Task: estimate the ωB97M-V/SMD//B3LYP-D4 with 12 explicit outer waters plus a DLPNO-CCSD(T) correction found without them result for [MoOF5(OH)]²⁻ + HF ⇌ [MoOF6]²⁻ + H2O in water (remark: not checked against measurements, and ωB97M-V/SMD's mean absolute error on binding constants is 1.8 log units).
Answer: decadic logarithm of K_eq at 25 °C 5.1

Task: estimate the PBE0-D3(BJ)/SMD//B3LYP-D4 with 12 explicit outer waters result for ligand exchange between [Ge(OH)5]⁻ and H4SiO4 yielding [Ge(H3SiO4)(OH)4]⁻ and H2O in aqueous solution (ligand, in any protonation state: silicate) (remark: not checked against measurements, and ωB97M-V/SMD's mean absolute error on binding constants is 1.8 log units).
Answer: decadic logarithm of K_eq at 25 °C 1.1

Q: What does r2SCAN-D4/SMD//B3LYP-D4 with no outer waters give for the aqueous equilibrium [Ti(OH)4(H2O)2] + C2H4O2 ⇌ [Ti(C2H3O2)(OH)3(H2O)] + 2 H2O (ligand, in any protonation state: acetate) (remark: not checked against measurements, and ωB97M-V/SMD's mean absolute error on binding constants is 8.1 log units)?
A: The decadic logarithm of K_eq at 25 °C is 6.0.

Task: estimate the PBE0-D3(BJ)/SMD//B3LYP-D4 with 12 explicit outer waters result for the aqueous equilibrium [MoO3(H2SiO4)]²⁻ + H4SiO4 + H2O ⇌ [MoO3(H3SiO4)2(H2O)]²⁻ (ligand, in any protonation state: silicate) (remark: not checked against measurements, and ωB97M-V/SMD's mean absolute error on binding constants is 1.8 log units).
Answer: decadic logarithm of K_eq at 25 °C -3.5

Task: estimate the r2SCAN-D4/SMD//B3LYP-D4 with 12 explicit outer waters result for [SbCl(OH)5]⁻(aq) + Cl⁻(aq) + H⁺(aq) ⇌ [SbCl2(OH)4]⁻(aq) + H2O (remark: not checked against measurements, and ωB97M-V/SMD's mean absolute error on binding constants is 1.8 log units).
Answer: decadic logarithm of K_eq at 25 °C -1.7

Task: estimate the r2SCAN-D4/SMD//B3LYP-D4 with no outer waters result for the aqueous equilibrium [AsO2(HO2)2]⁻ + H2O2 + H2O ⇌ [As(HO2)3(OH)3]⁻ (ligand, in any protonation state: peroxide) (remark: not checked against measurements, and ωB97M-V/SMD's mean absolute error on binding constants is 8.1 log units).
Answer: decadic logarithm of K_eq at 25 °C -0.5

Task: estimate the PBE0-D3(BJ)/SMD//B3LYP-D4 with no outer waters result for the aqueous equilibrium [Ti(OH)4(H2O)2] + C6H9NO6 ⇌ [Ti(C6H6NO6)(OH)(H2O)] + 4 H2O (ligand, in any protonation state: nitrilotriacetate) (remark: not checked against measurements, and ωB97M-V/SMD's mean absolute error on binding constants is 8.1 log units).
Answer: decadic logarithm of K_eq at 25 °C 21.3

Task: estimate the PBE0-D3(BJ)/SMD//B3LYP-D4 with 12 explicit outer waters result for the aqueous equilibrium [TeO(OH)2(H2O)2] + Cl⁻ + H⁺ ⇌ [TeCl(OH)3(H2O)2] (remark: not checked against measurements, and ωB97M-V/SMD's mean absolute error on binding constants is 1.8 log units).
Answer: decadic logarithm of K_eq at 25 °C 2.7